1. amorphous In-Zn oxide (In:Zn = 2:1), In atom (neighbours O at 2.09, 2.10, 2.11, 2.17 and 2.48 Å; H at 1.87 Å; nearest metal Zn at 3.21 Å; 1.87 Å from the defect) at an O vacancy holding two H (charge 0; as two H on metals; the missing O was bonded to 3 In and 1 Zn; nearest metals In at 2.0 Å, In at 2.1 Å, In at 2.4 Å, Zn at 2.7 Å and In at 3.3 Å): HSE06 on r2SCAN geometries (remark: such values missed their lab check, which had only other elements; a learned potential made the glass) ¹¹⁵In quadrupolar coupling constant C_Q 221 MHz, quadrupolar asymmetry 0.62
2. a-In-Ga-O (cation ratio In:Ga = 2:1), In atom (bonded to 6 O; 3.97 Å from the defect) at an O vacancy (charge +2; the missing O was bonded to 2 In and 2 Ga; nearest metals In at 2.1 Å, Ga at 2.2 Å, In at 2.2 Å, Ga at 2.5 Å and Ga at 3.7 Å): LAK on r2SCAN geometries (remark: such values missed their lab check, which had only other elements; a learned potential made the glass) ¹¹⁵In quadrupolar coupling constant C_Q -153 MHz
3. amorphous In-Ga oxide (In:Ga = 1:5), In atom (bonded to 5 O at 2.06 to 2.41 Å), defect-free, quenched sample 4: r²SCAN (remark: such values missed their lab check, which had only other elements; a learned potential made the glass) ¹¹⁵In quadrupolar coupling constant C_Q 137 MHz, quadrupolar asymmetry 0.71
4. a-In-Zn-O (cation ratio In:Zn = 1:2), In atom (bonded to 5 O; 3.58 Å from the defect) at an O vacancy holding one H (charge -1; as H on metal; the missing O was bonded to 2 In and 2 Zn; nearest metals In at 1.9 Å, Zn at 2.1 Å, Zn at 2.1 Å, In at 2.2 Å and Zn at 3.5 Å): HSE06 on r2SCAN geometries (remark: such values missed their lab check, which had only other elements; a learned potential made the glass; it may ionize in a larger cell; metals trap two of the electrons, and in HSE06 such forms are almost never as stable as charge +1; the sign means little, as η is near 1) ¹¹⁵In quadrupolar coupling constant C_Q 183 MHz
5. amorphous In-Ga-Zn-O (In:Ga:Zn = 5:1:3), In atom (bonded to 6 O; 3.02 Å from the defect) at interstitial H (charge +1; as a hydroxyl; nearest metals Zn at 2.6 Å, In at 2.6 Å, In at 2.7 Å, In at 2.7 Å and In at 2.8 Å): r²SCAN (remark: such values missed their lab check, which had only other elements; a learned potential made the glass) ¹¹⁵In quadrupolar coupling constant C_Q 141 MHz, quadrupolar asymmetry 0.26
6. a-In-Ga-O (cation ratio In:Ga = 1:2), In atom (bonded to 5 O; 2.50 Å from the defect) at interstitial H (charge -1; as H on metal; nearest metals Ga at 1.6 Å, In at 2.5 Å, Ga at 2.7 Å, Ga at 2.8 Å and In at 3.5 Å): HSE06 on r2SCAN geometries (remark: such values missed their lab check, which had only other elements; a learned potential made the glass; usually not the lowest form at this charge; includes a lasting rearrangement of the glass) ¹¹⁵In quadrupolar coupling constant C_Q 274 MHz
7. a-In2O3, In atom (bonded to 6 O; 2.74 Å from the defect) at interstitial H (charge +1; as a hydroxyl; nearest metals In at 2.6 Å, In at 2.7 Å, In at 2.7 Å, In at 2.9 Å and In at 2.9 Å): r²SCAN (remark: such values missed their lab check, which had only other elements; a learned potential made the glass) ¹¹⁵In quadrupolar coupling constant C_Q -215 MHz, quadrupolar asymmetry 0.50
8. amorphous In-Ga-Zn-O (In:Ga:Zn = 3:2:1), In atom (bonded to 5 O at 2.06 to 2.27 Å), defect-free, quenched sample 3: HSE06 on r2SCAN geometries (remark: such values missed their lab check, which had only other elements; a learned potential made the glass) ¹¹⁵In quadrupolar coupling constant C_Q -280 MHz